| Compound | Symmetry | Method | Absorption of a small sphere in water (400 to 700 nm) [μm²/μm³] | Absorption of a small sphere in water (700 to 1350 nm) [μm²/μm³] |
|---|---|---|---|---|
| Al$_{3}$Au$_{2}$Mg$_{2}$ | C2/m | r²SCAN | 13 | 4.0 |